Q: What does DFT-PBE give for neutral C at an interstitial site (C_i) in LaY [No. 160] (24-atom cell, Y-rich)?
A: The E_f is -0.5 eV.

Task: estimate the DFT-PBEsol result for a neutral In-on-Sc antisite (In_Sc) in ordered Sc0.25In0.25Al0.5N [No. 160] (32-atom cell, from the pure elements) (remark: doubtful: it includes the strain energy of another functional's geometry).
Answer: E_f 4.6 eV

Task: estimate the r²SCAN+rVV10 result for a neutral Ge-on-Bi antisite (Ge_Bi) (site 2 of 2) in GeBi4Te7 [No. 164] (36-atom cell, from the pure elements) (remark: doubtful: it includes the strain energy of another functional's geometry).
Answer: E_f 1.0 eV

Task: estimate the DFT-PBE result for a neutral Cd vacancy (site 5 of 6) in Cd6SSe5 [P3m1] (36-atom cell, from the pure elements).
Answer: E_f 3.5 eV

Task: estimate the DFT-PBEsol result for neutral O at an interstitial site (O_i) in GaN (36-atom cell, Ga-rich).
Answer: E_f 1.7 eV

Task: estimate the DFT-PBEsol result for a neutral O vacancy (Vac_O) (site 6 of 8) in Hf2TiVO8 [No. 6] (24-atom cell, from the pure elements).
Answer: E_f 6.3 eV

Q: What does MACE-MPA-0 (machine-learned potential) give for a neutral Cd self-interstitial (Cd_i) in MgCdZnO3 [No. 8] (36-atom cell, from the pure elements)?
A: The E_f is 2.6 eV.

Q: What does EAM (force field) give for a neutral Fe self-interstitial (Fe_i) in Fe [No. 225] (27-atom cell, from the pure elements)?
A: The E_f is 2.9 eV.

Q: What does DFT-PBE give for a neutral O vacancy (V_O) (next to 2 Re) in WReO6 [No. 123] (32-atom cell, from the pure elements) (remark: doubtful)?
A: The E_f is 3.9 eV.

Task: estimate the DFT-r2SCAN result for a neutral As vacancy (site 2 of 3) in Ga5AlP3As3 [Pm] (24-atom cell, from the pure elements) (remark: doubtful: it includes the strain energy of another functional's geometry).
Answer: E_f 3.9 eV

Q: What does DFT-PBE give for neutral H at an interstitial site (H_i) in Zr2AlN MAX phase (32-atom cell, from the pure elements)?
A: The E_f is -0.1 eV.

Q: What does DFT-PBEsol give for a neutral Na vacancy (V_Na) in cubic Na3SbSe4 (32-atom cell, from the pure elements)?
A: The E_f is 2.6 eV.

Q: What does rev-vdW-DF2 give for a neutral W-on-Mo antisite in WMoSe2Te2 [P3m1] (24-atom cell, from the pure elements)?
A: The E_f is 0.5 eV.

Task: estimate the MACE-MPA-0 (machine-learned potential) result for a neutral Ta-on-Si antisite (site 2 of 2) in YSi2TaO8 [I-4m2] (36-atom cell, from the pure elements).
Answer: E_f 0.8 eV

Task: estimate the DFT-PBEsol result for a neutral Ti vacancy (V_Ti) in ordered Hf0.25Zr0.5Ti0.25Si [No. 6] (32-atom cell, from the pure elements).
Answer: E_f 3.5 eV

Task: estimate the r²SCAN+D3(BJ) result for a neutral S-on-Sn antisite (S_Sn) in HfSnS3Se [No. 156] (24-atom cell, from the pure elements).
Answer: E_f 3.2 eV

Task: estimate the DFT-PBE result for a neutral Y-on-Ta antisite (Y_Ta) in M'-YTaO4 (24-atom cell, from the pure elements) (remark: doubtful: it includes the strain energy of another functional's geometry).
Answer: E_f 4.3 eV

Q: What does PBE+D3(BJ) give for a neutral Se vacancy (6-fold site) in Bi3Se4 [R-3m] (28-atom cell, Bi-rich)?
A: The E_f is 0.1 eV.

Q: What does DFT-r2SCAN give for a neutral Ti-on-Co antisite (Ti_Co) in C15 TiCo2 [No. 227] (24-atom cell, Co-rich) (remark: doubtful: it includes the strain energy of another functional's geometry)?
A: The E_f is 0.6 eV.

Q: What does DFT-PBE give for neutral B at an interstitial site (B_i) in pyrite-type SiP2 [No. 205] (24-atom cell, P-rich) (remark: doubtful: it includes the strain energy of another functional's geometry)?
A: The E_f is 1.5 eV.

Task: estimate the DFT-PBE result for a neutral Ge-on-Si antisite (site 3 of 3) in Ti4Si3Ge [P2/m] (32-atom cell, from the pure elements) (remark: doubtful: it includes the strain energy of another functional's geometry).
Answer: E_f 0.3 eV

Task: estimate the PET-OMat-S (machine-learned potential) result for a neutral W-on-Nb antisite (W_Nb) in NbWS2Se2 [No. 187] (24-atom cell, from the pure elements) (remark: doubtful: it includes the strain energy of another functional's geometry).
Answer: E_f 0.5 eV

Q: What does r²SCAN+rVV10 give for a neutral O vacancy (V_O) in GeO [No. 129] (32-atom cell, Ge-rich) (remark: doubtful: the cell's symmetry or starting geometry may have kept it from a lower structure)?
A: The E_f is 2.1 eV.

Task: estimate the DFT-PBE result for a neutral Ge vacancy (site 1 of 3) in Ge3Si5 [R3m] (32-atom cell, Ge-rich) (remark: doubtful: it includes the strain energy of another functional's geometry).
Answer: E_f 2.3 eV

Q: What does DFT-r2SCAN give for a neutral Li interstitial in LiGe2N3 [Cmc21] (36-atom cell, from the pure elements)?
A: The E_f is 2.3 eV.

Task: estimate the SevenNet-l3i5 (machine-learned potential) result for a neutral N interstitial in GeSi2N4 [Cc] (28-atom cell, from the pure elements).
Answer: E_f 3.6 eV

Task: estimate the DFT-PBEsol result for a neutral Al vacancy (V_Al) (next to 4 Ag, 6 Al and 2 Cu) in AgCu2Al3 [No. 10] (36-atom cell, from the pure elements).
Answer: E_f 0.6 eV

Q: What does RPBE give for a neutral Zn vacancy (V_Zn) (site 3 of 5) in MgZn5O6 [No. 156] (36-atom cell, from the pure elements) (remark: doubtful: it includes the strain energy of another functional's geometry)?
A: The E_f is 5.7 eV.

Q: What does MACE-MPA-0+D3(BJ) (machine-learned potential) give for a neutral In-on-S antisite (site 1 of 2) in In4TeSeS2 [P3m1] (32-atom cell, from the pure elements)?
A: The E_f is 2.0 eV.

Q: What does MACE-MPA-0+D3(BJ) (machine-learned potential) give for a neutral S self-interstitial (S_i) in ordered WSSe0.5Te0.5 [No. 156] (24-atom cell, from the pure elements) (remark: doubtful: the cells may differ in a second way, such as a distortion that only some of them made, so their differences needn't come from the stated change)?
A: The E_f is 0.0 eV.

Q: What does DFT-PBEsol give for neutral H at an interstitial site (H_i) in ordered SnS1.5Te0.5 [No. 166] (24-atom cell, from the pure elements)?
A: The E_f is 0.1 eV.

Task: estimate the MACE-MPA-0+D3(BJ) (machine-learned potential) result for a neutral O vacancy (next to 6 Mg) in MgZnO2 [R-3m] (32-atom cell, from the pure elements).
Answer: E_f 7.4 eV